Calculated properties

formula & symmetry & system & theory & remark & result \\
\hline
Ga$_3$Zr$_2$ & Fdd2 & relaxed using the r2SCAN functional, c the shortest axis and b the longest & LAK + Boltzmann transport with a constant relaxation time & the same calculation in r2SCAN missed its lab check on Hall coefficients for a constant mean free path & weak-field ordinary Hall coefficient at 295 K with the magnetic field along the a axis 1.81 ×10⁻¹⁰ m³/C; ordinary low-field Hall coefficient R$_H$ for B ∥ b at 295 K (negative for electrons) 0.560 ×10⁻¹⁰ m³/C; low-field ordinary Hall coefficient R$_H$ at 295 K for B ∥ c 5.66 ×10⁻¹⁰ m³/C; direction-averaged ordinary low-field Hall coefficient R$_H$ at 295 K (negative for electrons) 2.68 ×10⁻¹⁰ m³/C \\
CsCl-type TlLi & - & structure optimized with r2SCAN & r2SCAN + spin-orbit coupling + Boltzmann transport with a constant relaxation time & the same calculation in r2SCAN missed its lab check on Hall coefficients for a constant mean free path & ordinary R$_H$ (295 K, B → 0) -0.377 ×10⁻¹⁰ m³/C \\
CoTaSi & Pnma & after r2SCAN structural relaxation, unit cell with b < a < c & PBEsol + Boltzmann transport with a constant relaxation time & the same calculation in r2SCAN missed its lab check on Hall coefficients for a constant mean free path; the mean Hall coefficient's sign depends on the scattering that is assumed & weak-field ordinary Hall coefficient at 295 K with the magnetic field along the a axis -40.7 ×10⁻¹⁰ m³/C; ordinary low-field Hall coefficient R$_H$ for B ∥ b at 295 K (negative for electrons) -0.185 ×10⁻¹⁰ m³/C; low-field ordinary Hall coefficient R$_H$ at 295 K for B ∥ c -3.32 ×10⁻¹⁰ m³/C; direction-averaged ordinary low-field Hall coefficient R$_H$ at 295 K (negative for electrons) -14.7 ×10⁻¹⁰ m³/C \\
Hf2Rh & Fd-3m & r2SCAN structure & PBEsol + Boltzmann transport with a constant relaxation time & the same calculation in r2SCAN missed its lab check on Hall coefficients for a constant mean free path; the mean Hall coefficient's sign depends on the scattering that is assumed; may not be converged & ordinary R$_H$ (295 K, B → 0) 0.721 ×10⁻¹⁰ m³/C \\
ThCr2Si2-type Pd$_2$LaAs$_2$ & - & structure optimized with r2SCAN & PBEsol + Boltzmann transport with a constant relaxation time & the same calculation in r2SCAN missed its lab check on Hall coefficients for a constant mean free path & weak-field ordinary Hall coefficient at 295 K with the magnetic field along the a axis 2.17 ×10⁻¹⁰ m³/C; low-field ordinary Hall coefficient R$_H$ at 295 K for B ∥ c 0.827 ×10⁻¹⁰ m³/C; direction-averaged ordinary low-field Hall coefficient R$_H$ at 295 K (negative for electrons) 1.72 ×10⁻¹⁰ m³/C \\
D88 Zr$_5$Si$_3$ & - & structure optimized with r2SCAN & LAK + Boltzmann transport with a constant mean free path & the same calculation in r2SCAN missed its lab check; a component's sign depends on the scattering that is assumed & weak-field ordinary Hall coefficient at 295 K with the magnetic field along the a axis -1.09 ×10⁻¹⁰ m³/C; low-field ordinary Hall coefficient R$_H$ at 295 K for B ∥ c 3.69 ×10⁻¹⁰ m³/C; direction-averaged ordinary low-field Hall coefficient R$_H$ at 295 K (negative for electrons) 0.501 ×10⁻¹⁰ m³/C \\
Cu$_4$Ti & Pnma & after r2SCAN structural relaxation, unit cell with b < a < c & HSE06 + Boltzmann transport with a constant relaxation time & the same calculation in r2SCAN missed its lab check on Hall coefficients for a constant mean free path; a component's sign depends on the scattering that is assumed & weak-field ordinary Hall coefficient at 295 K with the magnetic field along the a axis -4.93 ×10⁻¹⁰ m³/C; ordinary low-field Hall coefficient R$_H$ for B ∥ b at 295 K (negative for electrons) -0.517 ×10⁻¹⁰ m³/C; low-field ordinary Hall coefficient R$_H$ at 295 K for B ∥ c -2.67 ×10⁻¹⁰ m³/C; direction-averaged ordinary low-field Hall coefficient R$_H$ at 295 K (negative for electrons) -2.71 ×10⁻¹⁰ m³/C \\
bcc Tl & - & structure optimized with r2SCAN & r2SCAN + spin-orbit coupling + Boltzmann transport with a constant relaxation time & the same calculation in r2SCAN missed its lab check on Hall coefficients for a constant mean free path; the lattice has imaginary phonons at 295 K in one or more functionals & ordinary R$_H$ (295 K, B → 0) 0.151 ×10⁻¹⁰ m³/C \\
SrNi2P2 & I4/mmm & r2SCAN structure & HSE06 + Boltzmann transport with a constant mean free path & the same calculation in r2SCAN missed its lab check; a component's sign depends on the scattering that is assumed; so anisotropic that a polycrystal's value can lie far from the mean & weak-field ordinary Hall coefficient at 295 K with the magnetic field along the a axis 0.043 ×10⁻¹⁰ m³/C; low-field ordinary Hall coefficient R$_H$ at 295 K for B ∥ c 0.359 ×10⁻¹⁰ m³/C; direction-averaged ordinary low-field Hall coefficient R$_H$ at 295 K (negative for electrons) 0.148 ×10⁻¹⁰ m³/C \\
RhLaGe$_2$ & Cmcm & relaxed using the r2SCAN functional, c the shortest axis and b the longest & r2SCAN + Boltzmann transport with a constant mean free path & this method missed its lab check; a component's sign depends on the scattering that is assumed; so anisotropic that a polycrystal's value can lie far from the mean & weak-field ordinary Hall coefficient at 295 K with the magnetic field along the a axis 4.24 ×10⁻¹⁰ m³/C; ordinary low-field Hall coefficient R$_H$ for B ∥ b at 295 K (negative for electrons) -0.281 ×10⁻¹⁰ m³/C; low-field ordinary Hall coefficient R$_H$ at 295 K for B ∥ c 1.55 ×10⁻¹⁰ m³/C; direction-averaged ordinary low-field Hall coefficient R$_H$ at 295 K (negative for electrons) 1.84 ×10⁻¹⁰ m³/C \\
In$_2$IrBa & Cmcm & r2SCAN-optimized geometry with lattice parameters a < c < b & HSE06 + Boltzmann transport with a constant mean free path & the same calculation in r2SCAN missed its lab check; a component's sign depends on the scattering that is assumed; so anisotropic that a polycrystal's value can lie far from the mean & weak-field ordinary Hall coefficient at 295 K with the magnetic field along the a axis -1.64 ×10⁻¹⁰ m³/C; ordinary low-field Hall coefficient R$_H$ for B ∥ b at 295 K (negative for electrons) 1.62 ×10⁻¹⁰ m³/C; low-field ordinary Hall coefficient R$_H$ at 295 K for B ∥ c 3.65 ×10⁻¹⁰ m³/C; direction-averaged ordinary low-field Hall coefficient R$_H$ at 295 K (negative for electrons) 1.21 ×10⁻¹⁰ m³/C \\
SnHgSr & P6$_3$mc & structure optimized with r2SCAN & HSE06 + Boltzmann transport with a constant relaxation time & the same calculation in r2SCAN missed its lab check on Hall coefficients for a constant mean free path; its Fermi surface is small, so slight doping could change this greatly & weak-field ordinary Hall coefficient at 295 K with the magnetic field along the a axis -15.3 ×10⁻¹⁰ m³/C; low-field ordinary Hall coefficient R$_H$ at 295 K for B ∥ c -275 ×10⁻¹⁰ m³/C; direction-averaged ordinary low-field Hall coefficient R$_H$ at 295 K (negative for electrons) -102 ×10⁻¹⁰ m³/C \\
CuScSi & P-62m & structure optimized with r2SCAN & LAK + Boltzmann transport with a constant relaxation time & the same calculation in r2SCAN missed its lab check on Hall coefficients for a constant mean free path; so anisotropic that a polycrystal's value can lie far from the mean & weak-field ordinary Hall coefficient at 295 K with the magnetic field along the a axis -4.82 ×10⁻¹⁰ m³/C; low-field ordinary Hall coefficient R$_H$ at 295 K for B ∥ c 28.1 ×10⁻¹⁰ m³/C; direction-averaged ordinary low-field Hall coefficient R$_H$ at 295 K (negative for electrons) 6.14 ×10⁻¹⁰ m³/C \\
PtBaSi$_3$ & I4mm & structure optimized with r2SCAN & PBEsol + Boltzmann transport with a constant relaxation time & the same calculation in r2SCAN missed its lab check on Hall coefficients for a constant mean free path & weak-field ordinary Hall coefficient at 295 K with the magnetic field along the a axis 1.87 ×10⁻¹⁰ m³/C; low-field ordinary Hall coefficient R$_H$ at 295 K for B ∥ c 5.14 ×10⁻¹⁰ m³/C; direction-averaged ordinary low-field Hall coefficient R$_H$ at 295 K (negative for electrons) 2.96 ×10⁻¹⁰ m³/C \\
Sn$_2$AgLi$_2$ & I4$_1$/amd & structure optimized with r2SCAN & r2SCAN + Boltzmann transport with a constant mean free path & this method missed its lab check & weak-field ordinary Hall coefficient at 295 K with the magnetic field along the a axis 8.39 ×10⁻¹⁰ m³/C; low-field ordinary Hall coefficient R$_H$ at 295 K for B ∥ c 5.11 ×10⁻¹⁰ m³/C; direction-averaged ordinary low-field Hall coefficient R$_H$ at 295 K (negative for electrons) 7.30 ×10⁻¹⁰ m³/C \\
Cu$_4$CsSe$_3$ & P4/mmm & structure optimized with r2SCAN & PBEsol + Boltzmann transport with a constant relaxation time & the same calculation in r2SCAN missed its lab check on Hall coefficients for a constant mean free path; so anisotropic that a polycrystal's value can lie far from the mean & weak-field ordinary Hall coefficient at 295 K with the magnetic field along the a axis 8.64 ×10⁻¹⁰ m³/C; low-field ordinary Hall coefficient R$_H$ at 295 K for B ∥ c 3.66 ×10⁻¹⁰ m³/C; direction-averaged ordinary low-field Hall coefficient R$_H$ at 295 K (negative for electrons) 6.98 ×10⁻¹⁰ m³/C \\
hexagonal Pd$_2$Ge & P-62m & structure optimized with r2SCAN & PBEsol + Boltzmann transport with a constant relaxation time & the same calculation in r2SCAN missed its lab check on Hall coefficients for a constant mean free path; the mean Hall coefficient's sign depends on the scattering that is assumed & weak-field ordinary Hall coefficient at 295 K with the magnetic field along the a axis 1.96 ×10⁻¹⁰ m³/C; low-field ordinary Hall coefficient R$_H$ at 295 K for B ∥ c -5.39 ×10⁻¹⁰ m³/C; direction-averaged ordinary low-field Hall coefficient R$_H$ at 295 K (negative for electrons) -0.493 ×10⁻¹⁰ m³/C \\
L12 InPt$_3$ & - & structure optimized with r2SCAN & LAK + Boltzmann transport with a constant mean free path & the same calculation in r2SCAN missed its lab check & ordinary R$_H$ (295 K, B → 0) 2.65 ×10⁻¹⁰ m³/C \\
Zintl phase TlNa & - & structure optimized with r2SCAN & r2SCAN + spin-orbit coupling + Boltzmann transport with a constant mean free path & the same calculation in r2SCAN missed its lab check; the lattice has imaginary phonons at 295 K in one or more functionals & ordinary R$_H$ (295 K, B → 0) -51.5 ×10⁻¹⁰ m³/C \\
BaPdAs2 & Cmcm & r2SCAN structure, axes c < a < b & r2SCAN + Boltzmann transport with a constant mean free path & this method missed its lab check; may not be converged; so anisotropic that a polycrystal's value can lie far from the mean & weak-field ordinary Hall coefficient at 295 K with the magnetic field along the a axis -7.44 ×10⁻¹⁰ m³/C; ordinary low-field Hall coefficient R$_H$ for B ∥ b at 295 K (negative for electrons) 2.64 ×10⁻¹⁰ m³/C; low-field ordinary Hall coefficient R$_H$ at 295 K for B ∥ c 15.6 ×10⁻¹⁰ m³/C; direction-averaged ordinary low-field Hall coefficient R$_H$ at 295 K (negative for electrons) 3.62 ×10⁻¹⁰ m³/C \\
B2 HgCa & - & structure optimized with r2SCAN & HSE06 + Boltzmann transport with a constant relaxation time & the same calculation in r2SCAN missed its lab check on Hall coefficients for a constant mean free path; the mean Hall coefficient's sign depends on the scattering that is assumed & ordinary R$_H$ (295 K, B → 0) -0.159 ×10⁻¹⁰ m³/C \\
AuCu3-type In$_3$Sc & - & structure optimized with r2SCAN & PBEsol + Boltzmann transport with a constant relaxation time & the same calculation in r2SCAN missed its lab check on Hall coefficients for a constant mean free path & ordinary R$_H$ (295 K, B → 0) -3.73 ×10⁻¹⁰ m³/C \\
TaTe$_4$ & P4/mcc & structure optimized with r2SCAN & PBEsol + Boltzmann transport with a constant relaxation time & the same calculation in r2SCAN missed its lab check on Hall coefficients for a constant mean free path; without dispersion, so weakly bound layers or chains may lie too far apart; so anisotropic that a polycrystal's value can lie far from the mean & weak-field ordinary Hall coefficient at 295 K with the magnetic field along the a axis -6.65 ×10⁻¹⁰ m³/C; low-field ordinary Hall coefficient R$_H$ at 295 K for B ∥ c -35.6 ×10⁻¹⁰ m³/C; direction-averaged ordinary low-field Hall coefficient R$_H$ at 295 K (negative for electrons) -16.3 ×10⁻¹⁰ m³/C \\
Pt$_3$Nb & Pmmn & r2SCAN-optimized geometry with lattice parameters a < c < b & r2SCAN + spin-orbit coupling + Boltzmann transport with a constant mean free path & the same calculation in r2SCAN missed its lab check; so anisotropic that a polycrystal's value can lie far from the mean & weak-field ordinary Hall coefficient at 295 K with the magnetic field along the a axis 1.71 ×10⁻¹⁰ m³/C; ordinary low-field Hall coefficient R$_H$ for B ∥ b at 295 K (negative for electrons) 5.73 ×10⁻¹⁰ m³/C; low-field ordinary Hall coefficient R$_H$ at 295 K for B ∥ c 2.19 ×10⁻¹⁰ m³/C; direction-averaged ordinary low-field Hall coefficient R$_H$ at 295 K (negative for electrons) 3.21 ×10⁻¹⁰ m³/C \\
LuNiSn4 & Cmmm & r2SCAN structure, axes a < c < b & r2SCAN + spin-orbit coupling + Boltzmann transport with a constant relaxation time & the same calculation in r2SCAN missed its lab check on Hall coefficients for a constant mean free path; a component's sign depends on the scattering that is assumed; so anisotropic that a polycrystal's value can lie far from the mean & weak-field ordinary Hall coefficient at 295 K with the magnetic field along the a axis 9.43 ×10⁻¹⁰ m³/C; ordinary low-field Hall coefficient R$_H$ for B ∥ b at 295 K (negative for electrons) -1.63 ×10⁻¹⁰ m³/C; low-field ordinary Hall coefficient R$_H$ at 295 K for B ∥ c 8.53 ×10⁻¹⁰ m³/C; direction-averaged ordinary low-field Hall coefficient R$_H$ at 295 K (negative for electrons) 5.44 ×10⁻¹⁰ m³/C \\
Mo$_6$CdSe$_8$ & R-3 & structure optimized with r2SCAN & HSE06 + Boltzmann transport with a constant relaxation time & the same calculation in r2SCAN missed its lab check on Hall coefficients for a constant mean free path & weak-field ordinary Hall coefficient at 295 K with the magnetic field along the a axis 10.6 ×10⁻¹⁰ m³/C; low-field ordinary Hall coefficient R$_H$ at 295 K for B ∥ c 34.5 ×10⁻¹⁰ m³/C; direction-averaged ordinary low-field Hall coefficient R$_H$ at 295 K (negative for electrons) 18.6 ×10⁻¹⁰ m³/C \\
Ti2Ni-type CoHf$_2$ & - & structure optimized with r2SCAN & r2SCAN + spin-orbit coupling + Boltzmann transport with a constant mean free path & the same calculation in r2SCAN missed its lab check & ordinary R$_H$ (295 K, B → 0) 0.866 ×10⁻¹⁰ m³/C \\
tetragonal Ni$_2$BaAs$_2$ & - & structure optimized with r2SCAN & LAK + Boltzmann transport with a constant mean free path & the same calculation in r2SCAN missed its lab check; a component's sign depends on the scattering that is assumed; so anisotropic that a polycrystal's value can lie far from the mean & weak-field ordinary Hall coefficient at 295 K with the magnetic field along the a axis -0.882 ×10⁻¹⁰ m³/C; low-field ordinary Hall coefficient R$_H$ at 295 K for B ∥ c 0.470 ×10⁻¹⁰ m³/C; direction-averaged ordinary low-field Hall coefficient R$_H$ at 295 K (negative for electrons) -0.431 ×10⁻¹⁰ m³/C \\
ReNbSi & Ima2 & relaxed using the r2SCAN functional, c the shortest axis and b the longest & HSE06 + Boltzmann transport with a constant mean free path & the same calculation in r2SCAN missed its lab check; the mean Hall coefficient's sign depends on the scattering that is assumed & weak-field ordinary Hall coefficient at 295 K with the magnetic field along the a axis 7.46 ×10⁻¹⁰ m³/C; ordinary low-field Hall coefficient R$_H$ for B ∥ b at 295 K (negative for electrons) -14.2 ×10⁻¹⁰ m³/C; low-field ordinary Hall coefficient R$_H$ at 295 K for B ∥ c 3.81 ×10⁻¹⁰ m³/C; direction-averaged ordinary low-field Hall coefficient R$_H$ at 295 K (negative for electrons) -0.961 ×10⁻¹⁰ m³/C \\
Ga$_3$Pd$_2$La & P6/mmm & structure optimized with r2SCAN & HSE06 + Boltzmann transport with a constant relaxation time & the same calculation in r2SCAN missed its lab check on Hall coefficients for a constant mean free path & weak-field ordinary Hall coefficient at 295 K with the magnetic field along the a axis 1.30 ×10⁻¹⁰ m³/C; low-field ordinary Hall coefficient R$_H$ at 295 K for B ∥ c 0.524 ×10⁻¹⁰ m³/C; direction-averaged ordinary low-field Hall coefficient R$_H$ at 295 K (negative for electrons) 1.04 ×10⁻¹⁰ m³/C \\
SnAuNa & Pnma & after r2SCAN structural relaxation, unit cell with b < a < c & r2SCAN + spin-orbit coupling + Boltzmann transport with a constant relaxation time & the same calculation in r2SCAN missed its lab check on Hall coefficients for a constant mean free path & weak-field ordinary Hall coefficient at 295 K with the magnetic field along the a axis 1.27 ×10⁻¹⁰ m³/C; ordinary low-field Hall coefficient R$_H$ for B ∥ b at 295 K (negative for electrons) -2.73 ×10⁻¹⁰ m³/C; low-field ordinary Hall coefficient R$_H$ at 295 K for B ∥ c -3.63 ×10⁻¹⁰ m³/C; direction-averaged ordinary low-field Hall coefficient R$_H$ at 295 K (negative for electrons) -1.70 ×10⁻¹⁰ m³/C \\
CdTi$_2$C & P6$_3$/mmc & structure optimized with r2SCAN & PBEsol + Boltzmann transport with a constant mean free path & the same calculation in r2SCAN missed its lab check; a component's sign depends on the scattering that is assumed; so anisotropic that a polycrystal's value can lie far from the mean & weak-field ordinary Hall coefficient at 295 K with the magnetic field along the a axis 4.52 ×10⁻¹⁰ m³/C; low-field ordinary Hall coefficient R$_H$ at 295 K for B ∥ c 1.02 ×10⁻¹⁰ m³/C; direction-averaged ordinary low-field Hall coefficient R$_H$ at 295 K (negative for electrons) 3.35 ×10⁻¹⁰ m³/C \\